{"formula": "hexagonal BiCuCa", "sg": "P6_3/mmc", "xc": "DFT-PBE", "mass density [g/cm³]": 6.81, "formation energy with respect to competing phases [meV per atom]": 43, "energy of cohesion [eV atom⁻¹]": 3.14, "total density of states (TDOS) at E_F [per eV per atom]": 0.06}